Computed values

## ferroelectric orthorhombic HfO₂, vacancy–titanium defect pair (VO–TiHf), charge -2, spin 1, on the O site with 4 Hf at a mean 2.18 Å, about C1 symmetry, nucleus: Hf with 6 O at 2.06 to 2.32 Å, 3.32 Å from the atom with the most spin
HSE06 results
remark: hardly checked against measurements for such a metal; the electron may be partly the host's own; the isotropic part lacks core polarization
principal ¹⁷⁷Hf hyperfine value (smallest in size): -4.35 MHz
principal ¹⁷⁷Hf hyperfine value (middle in size): -5.26 MHz
principal ¹⁷⁷Hf hyperfine value (largest in size): -5.54 MHz

## AlN, nitrogen–hafnium defect pair (Nᵢ–Hf_Al), charge +1, spin 1/2, about C1 symmetry, nucleus: Hf with 6 N at 2.02 to 2.68 Å, part of the defect, 2.05 Å from the atom with the most spin
HSE06 results
remark: the isotropic part lacks core polarization
principal ¹⁷⁷Hf hyperfine value (smallest in size): -12.9 MHz
principal ¹⁷⁷Hf hyperfine value (middle in size): -17.5 MHz
principal ¹⁷⁷Hf hyperfine value (largest in size): -17.8 MHz